r2SCAN gives the (111) Ti₈FeCu₃ surface in P4/mmm (spin polarization neglected) a surface energy per unit area of 2.22 J m⁻².
r2SCAN, against HSE06's band edges gives the Oᵢ defect in CdBe₂Se₃ in Fdd2 an acceptor ionization energy ΔE_A from the valence band edge of 1.31 eV and a deepest defect transition level, from the nearer of the VBM and CBM of 1.34 eV.
r2SCAN+rVV10 predicts that Sb3Se4 in R-3m has a calculated E_g of 0.00 eV.
r2SCAN predicts that CdGaSbTe in R3m has a volume per atom of 31.9 A^3/atom.